* tetragonal Mg2Sc2Li in I4/mmm, lattice parameters set to Mg2Sc2Cu values: PET-OMat-S (machine-learned potential) c44 45.86 GPa, νH 0.352, longitudinal acoustic velocity (polycrystalline average) 5.466 km/s, shear sound speed (polycrystalline) 2.610 km/s, ΘD (elastic) 317.2 K